HfZr3C4 (space group R-3m) by r2SCAN meta-GGA => computed band gap 0.0 eV
SnZrO<sub>4</sub> (space group P2/c), temperature: 900, bands: hse06, carriers: holes, doping: 19 by AMSET without the carriers' screening of phonons (r2SCAN's bands fitted to HSE06's, with spin-orbit coupling) => share of polar phonons in the pure crystal's scattering of holes at 900 K 95 %, rate at which polar phonons scatter holes in the pure crystal at 900 K 1096.9 per ps, Seebeck coefficient with 10¹⁹ holes per cm³ at 900 K by AMSET 665 μV/K